{"compound": "Cs2Ag2ZnHgSe4", "space_group": "No. 21", "method": "HSE03+SOC", "remark": "doubtful: the cell and its end members may not have kept one structure", "energy relative to the composition-weighted average of CsAgHgSe2 and CsAgZnSe2 in their I-4m2 forms [meV per atom]": -7.890}